Calculated properties

Formula, Symmetry, Case, Theory, Result
In₂GaSb₃, P3m1, -, r2SCAN, density of states N(E) averaged over approximately E_F ± 0.4 eV 0.037 states/eV per atom
dicalcium nitride, R3̄m, -, r2SCAN+D3(BJ), density of states N(E) averaged over approximately E_F ± 0.4 eV 0.273 states/eV per atom
MnFeW2Si4, Pmc21, 2 + 2 superlattice, r2SCAN+rVV10, density of states N(E) averaged over approximately E_F ± 0.4 eV 0.545 states/eV per atom; spin polarisation of the electronic states near the Fermi level -1.72 %; largest local magnetic moment (spin contribution) 2.352 Bohr magnetons
TaNbCN, Pmm2, superlattice with 1/1 periodicity, PBE, density of states N(E) averaged over approximately E_F ± 0.4 eV 0.503 states/eV per atom